First-principles data

- Zn2SiO4 in I-42d, -0.75% biaxial strain in the (001) plane: DFT-PBE (remark: doubtful) hole eff. mass (directional harmonic avg.) 3.045 mₑ
- monoclinic TaNbO5 in No. 10, sheared by +0.75% between the [001] and [010] axes: DFT-r2SCAN hole eff. mass (directional harmonic avg.) 1.728 mₑ, strain energy Es -0.061 meV per atom, τ 0.234 GPa
- monoclinic Ti3SnO8 in No. 12: DFT (LDA) hole eff. mass (directional harmonic avg.) 2.230 mₑ
- ZnCdSn2O6 in Cm, -2.25% uniaxial strain along [001], other dimensions held: DFT-PBE (remark: doubtful) hole eff. mass (directional harmonic avg.) 6.789 mₑ
- Cu2InGaO4 in P-3m1: RPBE (remark: doubtful: the gap is so narrow that the bands may be inverted) hole eff. mass (directional harmonic avg.) 3.443 mₑ
- trigonal Cd2Zn2S3Se in No. 156: r2SCAN+rVV10 hole eff. mass (directional harmonic avg.) 0.455 mₑ
- trigonal Cs2PtGe2 in No. 164: DFT-PBE (remark: doubtful: the gap is so narrow that the bands may be inverted) hole eff. mass (directional harmonic avg.) 0.317 mₑ
- B2PN, nanosheet, uniaxial strain εxx = -1.6%, x ∥ shortest lattice vector: DFT-PBEsol hole eff. mass (directional harmonic avg.) 0.295 mₑ, strain energy Es 4.914 meV per atom, uniaxial membrane stress (negative in compression) -2.777 N/m
- hexagonal KCaCO3F in No. 187, +1% biaxial strain parallel to (0001): DFT-PBE (remark: doubtful) hole eff. mass (directional harmonic avg.) 1.652 mₑ
- trigonal magnesium orthogermanate (Mg2GeO4) in No. 164, under uniaxial strain of -1.6% in the [11-20] direction: DFT-PBE hole eff. mass (directional harmonic avg.) 5.047 mₑ, strain energy Es 1.281 meV per atom, uniaxial tensile stress (negative in compression) -2.109 GPa
- WMo3O12, nanosheet, ε_biax = +2% in plane: DFT (LDA) hole eff. mass (directional harmonic avg.) 1.378 mₑ
- monoclinic Al8P7As in No. 8: DFT-PBEsol (remark: doubtful) hole eff. mass (directional harmonic avg.) 0.311 mₑ